Compound & Space group & System & Method & Remark & Result \\
\hline
baddeleyite-type HfO$_{2}$ & - & strontium–vacancy complex (Sr$_{\mathrm{Hf}}$–v$_{\mathrm{O}}$), on the O site with 3 Hf neighbours at a mean 2.08 Å, net spin 1 μB at charge -1 and 0 μB at charge -2 & DD-r²SCAN & such barriers missed their lab check, and real ones can be far lower & classical barrier to electron trapping by the defect in charge state -1, from configuration-coordinate curves 0.01 eV; Marcus activation energy for electron capture by the defect in charge state -1 0.00 eV \\
4H-SiC & - & sulfur–carbon complex (S$_{\mathrm{C}}$–C$_{\mathrm{i}}$), on the hexagonal site of C, net spin 1 μB at charge +1 and 0 μB at charge 0, in a metastable form at charge +1 & DD-r²SCAN & it has rearranged away from the named sites; one vibration describes it poorly; such barriers missed their lab check, and real ones can be far lower & classical barrier for hole capture at charge state 0 (configuration-coordinate diagram) 0.29 eV; Marcus barrier for hole capture in charge state 0 0.02 eV \\
rutile TiO$_{2}$ & P4$_{2}$/mnm & gold replacing titanium, net spin 1 μB at charge 0 and 0 μB at charge -1, in a metastable form at charge 0 and -1 & DFT (r2SCAN) & one charge is never the lowest (negative U); depends on the cell's size; a lower state was found; such barriers missed their lab check, and real ones can be far lower & classical barrier to electron trapping by the defect in charge state 0, from configuration-coordinate curves 0.10 eV; Marcus activation energy for electron capture by the defect in charge state 0 0.07 eV \\
alpha-quartz SiO$_{2}$ & P3$_{2}$21 & aluminum–fluorine complex (Al$_{\mathrm{Si}}$–F$_{\mathrm{i}}$), net spin 1 μB at charge +1 and 0 μB at charge 0 & HISS & the same atoms are lower as another defect; from an extrapolated curve; such barriers missed their lab check, and real ones can be far lower & classical barrier for hole capture at charge state 0 (configuration-coordinate diagram) 0.12 eV; Marcus barrier for hole capture in charge state 0 0.13 eV \\
InP & - & tantalum replacing indium, net spin 1 μB at charge +1 and 2 μB at charge 0 & DD-r²SCAN & from an extrapolated curve; such barriers missed their lab check, and real ones can be far lower & classical barrier for hole capture at charge state 0 (configuration-coordinate diagram) 1.43 eV \\
beta-Ga2O3 & C2/m & Hf on Ga's site next to a vacancy of Ga, on the Ga site with 4 O neighbours at a mean 1.84 Å and the Ga site with 4 O neighbours at a mean 1.84 Å, net spin 1 μB at charge -1 and 0 μB at charge -2, in a metastable form at charge -1 & DFT (r2SCAN) & it has rearranged away from the named sites; one charge is never the lowest (negative U); the host also self-traps holes; from an extrapolated curve; such barriers missed their lab check, and real ones can be far lower & classical barrier for hole capture at charge state -2 (configuration-coordinate diagram) 0.01 eV; Marcus barrier for hole capture in charge state -2 0.01 eV \\
bixbyite In$_{2}$O$_{3}$ & - & ruthenium replacing indium, on the In site with 6 O neighbours at a mean 2.18 Å, net spin 3 μB at charge +2 and 2 μB at charge +1 & hybrid DFT (HSE06) & the host also self-traps holes; such barriers missed their lab check, and real ones can be far lower & classical barrier for hole capture at charge state +1 (configuration-coordinate diagram) 0.15 eV; Marcus barrier for hole capture in charge state +1 0.13 eV \\
zinc-blende ZnSe & F-43m & Sn on Zn's site, net spin 0 μB at charge +2 and 1 μB at charge +1 & HISS & from an extrapolated curve; such barriers missed their lab check, and real ones can be far lower & classical barrier to electron trapping by the defect in charge state +2, from configuration-coordinate curves 0.28 eV \\
Si & - & carbon–fluorine complex (C$_{\mathrm{Si}}$–F$_{\mathrm{i}}$), net spin 0 μB at charge +1 and 1 μB at charge 0 & HISS & one charge is never the lowest (negative U); such barriers missed their lab check, and real ones can be far lower & classical barrier for hole capture at charge state 0 (configuration-coordinate diagram) 1.11 eV \\
ZnO & - & selenium replacing oxygen, net spin 0 μB at charge +2 and 1 μB at charge +1 & hybrid DFT (HSE06) & one vibration describes it poorly; from an extrapolated curve; such barriers missed their lab check, and real ones can be far lower & classical barrier to electron trapping by the defect in charge state +2, from configuration-coordinate curves 0.01 eV; Marcus activation energy for electron capture by the defect in charge state +2 0.02 eV; Marcus barrier for hole capture in charge state +1 0.33 eV \\
HfZrO$_{4}$ & Pc & carbon–hydrogen complex (C$_{\mathrm{O}}$–H$_{\mathrm{i}}$), on the O site with 2 Hf + 2 Zr neighbours at a mean 2.19 Å, net spin 1 μB at charge -2 and 0 μB at charge -3, in a metastable form at charge -2 & hybrid DFT (HSE06) & one charge is never the lowest (negative U); such barriers missed their lab check, and real ones can be far lower & classical barrier to electron trapping by the defect in charge state -2, from configuration-coordinate curves 0.75 eV; Marcus activation energy for electron capture by the defect in charge state -2 0.76 eV \\
β-Si$_{3}$N$_{4}$ & - & phosphorus–oxygen complex (P$_{\mathrm{Si}}$–O$_{\mathrm{i}}$), net spin 1 μB at charge -2 and 0 μB at charge -3, in a metastable form at charge -2 & DD-r²SCAN & it has rearranged away from the named sites; one charge is never the lowest (negative U); such barriers missed their lab check, and real ones can be far lower & classical barrier to electron trapping by the defect in charge state -2, from configuration-coordinate curves 0.45 eV; Marcus activation energy for electron capture by the defect in charge state -2 0.58 eV; Marcus barrier for hole capture in charge state -3 1.14 eV \\
GaN & - & silicon–vacancy complex (Si$_{\mathrm{Ga}}$–v$_{\mathrm{Ga}}$), net spin 2 μB at charge 0 and 1 μB at charge -1 & DD-r²SCAN & the spin is unsure; from an extrapolated curve; such barriers missed their lab check, and real ones can be far lower & classical barrier to electron trapping by the defect in charge state 0, from configuration-coordinate curves 0.70 eV \\
GaAs & - & oxygen replacing arsenic, net spin 1 μB at charge 0 and 0 μB at charge -1 & hybrid DFT (HSE06) & one charge is never the lowest (negative U); one vibration describes it poorly; such barriers missed their lab check, and real ones can be far lower & classical barrier to electron trapping by the defect in charge state 0, from configuration-coordinate curves 0.03 eV \\
BN & F$\bar{4}$3m & titanium replacing boron, net spin 1 μB at charge 0 and 2 μB at charge -1 & hybrid DFT (HSE06) & such barriers missed their lab check, and real ones can be far lower & classical barrier to electron trapping by the defect in charge state 0, from configuration-coordinate curves 0.00 eV; Marcus activation energy for electron capture by the defect in charge state 0 0.00 eV \\
rutile SnO$_{2}$ & - & nitrogen replacing oxygen, net spin 0 μB at charge +5 and 1 μB at charge +4 & HISS & it has rearranged away from the named sites; the same atoms are lower as another defect; an unsure charge correction; from an extrapolated curve; such barriers missed their lab check, and real ones can be far lower & classical barrier to electron trapping by the defect in charge state +5, from configuration-coordinate curves 0.34 eV \\
HfSiO4 & I41/amd & Ti on Hf's site, net spin 0 μB at charge 0 and 1 μB at charge -1 & hybrid DFT (HSE06) & such barriers missed their lab check, and real ones can be far lower & classical barrier to electron trapping by the defect in charge state 0, from configuration-coordinate curves 1.59 eV; Marcus activation energy for electron capture by the defect in charge state 0 1.64 eV; classical barrier for hole capture at charge state -1 (configuration-coordinate diagram) 2.37 eV; Marcus barrier for hole capture in charge state -1 2.08 eV \\
AlN & - & carbon replacing aluminum, net spin 1 μB at charge -2 and 0 μB at charge -3, in a metastable form at charge -3 & DD-r²SCAN & it has rearranged away from the named sites; one charge is never the lowest (negative U); one vibration describes it poorly; such barriers missed their lab check, and real ones can be far lower & classical barrier to electron trapping by the defect in charge state -2, from configuration-coordinate curves 0.83 eV; Marcus activation energy for electron capture by the defect in charge state -2 0.08 eV; Marcus barrier for hole capture in charge state -3 2.35 eV \\
hexagonal La$_{2}$O$_{3}$ & P$\bar{3}$m1 & copper replacing lanthanum, net spin 2 μB at charge +2 and 1 μB at charge +1 & DD-r²SCAN & it has rearranged away from the named sites; the same atoms are lower as another defect; the host also self-traps holes; from an extrapolated curve; such barriers missed their lab check, and real ones can be far lower & classical barrier for hole capture at charge state +1 (configuration-coordinate diagram) 0.00 eV; Marcus barrier for hole capture in charge state +1 0.00 eV \\
cubic diamond (C) & - & oxygen-vacancy complex (O$_{\mathrm{C}}$–v$_{\mathrm{C}}$), net spin 3 μB at charge -1 and 2 μB at charge -2 & hybrid DFT (HSE06) & the spin is unsure; a lower electronic state was found; from an extrapolated curve; such barriers missed their lab check, and real ones can be far lower & classical barrier to electron trapping by the defect in charge state -1, from configuration-coordinate curves 0.03 eV \\